According to DFT (PBE), barium monoferrite (BaFe2S4) in I4/m has a theoretical band gap of 0.52 eV.
According to SCAN, W4MoN5 in #187 (+0.5% [0001] uniaxial strain) has a mean density of states in a window of roughly ±0.2 eV centred on EF of 0.511 states/eV per atom.